First-principles data

Pd₃Cu₄ [No. 148] by WC (remark: doubtful) → DOS near EF (about ±0.4 eV) 0.590 states/eV per atom
TaPd₆Te [No. 123], neutral vacancy on the Pd sublattice (next to 8 Pd, 2 Ta and 2 Te), supercell of 32 atoms by DFT-PBEsol → DOS near EF (about ±0.4 eV) 0.523 states/eV per atom
yuanjiangite (AuSn), Au-site Ag, 6.25% Ag substitution by DFT-r2SCAN → DOS near EF (about ±0.4 eV) 0.321 states/eV per atom
C15 LuRh2 [Fd-3m], neutral N interstitial, 24-atom cell by DFT-HSE06 → DOS near EF (about ±0.4 eV) 0.543 states/eV per atom
HfIn₂ [No. 123], In-site Hg, site fraction 1/16 by DFT-HSE06 → DOS near EF (about ±0.4 eV) 0.575 states/eV per atom
Sc₃S₄ [No. 2], S-site O (5-fold site), site fraction 1/16 by r2SCAN+D3(BJ) → DOS near EF (about ±0.4 eV) 0.303 states/eV per atom
LaCu₂GeSi [No. 107] by DFT-HSE06 → DOS near EF (about ±0.4 eV) 0.226 states/eV per atom
V₃P [No. 223], neutral vacancy on the vanadium sublattice, supercell of 32 atoms by DFT-r2SCAN (remark: doubtful: the average over energy may be far from the value at the Fermi level itself, and can even change the other way) → DOS near EF (about ±0.4 eV) 0.673 states/eV per atom
Zr5P2Se4 [C2/m], neutral P interstitial, 33-atom cell by DFT (LDA) → DOS near EF (about ±0.4 eV) 0.369 states/eV per atom
Pt₃Pd₁₃ [No. 38], neutral vacancy on the Pd sublattice (site 6 of 7), supercell of 32 atoms by DFT-HSE06 → DOS near EF (about ±0.4 eV) 1.137 states/eV per atom
Ca₃Zn₂Cd₂ [No. 71] by DFT-PBEsol → DOS near EF (about ±0.4 eV) 0.664 states/eV per atom, GH 18.29 GPa, Hill-averaged Young's modulus 47.17 GPa, highest zone-center phonon frequency of the computed cell 195.8 cm^-1, enthalpy of mixing ΔH_mix from the Immm end members Ca₃Zn₄ and Ca₃Cd₄ -1.289 meV per atom, Poisson's ratio (Hill) 0.290
Sc10In3Sb3 [P-62m], Ti substituting for Sc (next to 3 In, 3 Sb and 2 Sc), 1 in 20 by DFT (LDA) → DOS near EF (about ±0.4 eV) 0.903 states/eV per atom, total magnetic moment per cell 0.005 μB, maximum local spin moment 0.004 μB
SrAg₆Zn₆ [No. 12] by SOGGA → DOS near EF (about ±0.4 eV) 0.328 states/eV per atom
TiCo3 [C2/m], Hf substituting for Ti (site 1 of 2), 1 in 9 by DFT-r2SCAN (remark: doubtful) → DOS near EF (about ±0.4 eV) 0.862 states/eV per atom, near-EF spin polarization -74.89 %, total magnetic moment per cell 26.87 μB, maximum local spin moment 1.506 μB
VPd6Sb [P4/mmm], neutral C interstitial, 32-atom cell by DFT-r2SCAN → DOS near EF (about ±0.4 eV) 0.621 states/eV per atom, near-EF spin polarization 32.36 %, total magnetic moment per cell 6.65 μB, maximum local spin moment 1.957 μB
LaY₃Sc₄Pt₈ [No. 139] by DFT-PBEsol → DOS near EF (about ±0.4 eV) 0.629 states/eV per atom